{"compound": "Mn2Ga5", "space_group": "P4/mbm, No. 127", "method": "DFT-PBEsol", "calculated band gap [eV]": 0.0}
{"compound": "LaPdGe2Si(100) slab", "space_group": "I4mm, No. 107", "system": "11.1 Å thick film", "method": "DFT-HSE06", "calculated band gap [eV]": 0.0}
{"compound": "Co4Pd(10-11) slab", "space_group": "R-3m, No. 166", "system": "6.6 Å thick film", "method": "DFT-HSE06", "calculated band gap [eV]": 0.0}
{"compound": "Ta2Ga2O2BrCl7", "space_group": "P1", "method": "DFT-HSE06", "calculated band gap [eV]": 2.5}
{"compound": "AuSnBi", "space_group": "R3, No. 146", "method": "DFT-HSE06", "calculated band gap [eV]": 0.0}
{"compound": "Hg3SSe2", "space_group": "Cmc21", "system": "(100) surface, 19.2 Å film", "method": "N12-SX", "calculated band gap [eV]": 0.7}
{"compound": "wurtzite CdO(11-20) slab", "system": "14.5 Å thick film", "method": "DFT-HSE06", "calculated band gap [eV]": 1.5, "measured": "CdO (Fm-3m): optical gap = 2.29 eV (polycrystal, direct, Burstein-shifted, electron concentration 0.9 to 1.6e20 cm-3, photocurrent quantum yield spectra)"}
{"compound": "MnPt2Ni9", "system": "(0001) surface slab, around 12 Å thick, {111} surface in the parent cubic setting", "method": "HISS", "calculated band gap [eV]": 0.0}
{"compound": "SiS2", "space_group": "P42/nmc, No. 137", "method": "rev-vdW-DF2", "calculated band gap [eV]": 1.5}
{"compound": "AgAuSn8", "space_group": "C222, No. 21", "method": "DFT-r2SCAN", "calculated band gap [eV]": 0.0}
{"compound": "Hf5Mn4Ru", "space_group": "P4/mmm, No. 123", "method": "DFT-HSE06", "calculated band gap [eV]": 0.0}
{"compound": "In4Al2N3AsP2", "space_group": "R3", "method": "DFT-HSE06", "calculated band gap [eV]": 0.0}
{"compound": "IrCo2NiGa4(11-20) slab", "space_group": "R-3m, No. 166", "system": "4.1 Å thick film", "method": "DFT-HSE06", "calculated band gap [eV]": 0.0}
{"compound": "Sc6Zr2Ag", "space_group": "P-62m, No. 189", "method": "DFT-HSE06", "calculated band gap [eV]": 0.0}
{"compound": "Sn4SSe7", "space_group": "Cm", "system": "sheet, 2 layers", "method": "HSE06+D3(BJ)", "calculated band gap [eV]": 1.4}
{"compound": "MgNi5", "system": "(010) surface slab, slab thickness of about 11 Å", "method": "DFT-HSE06", "calculated band gap [eV]": 0.0}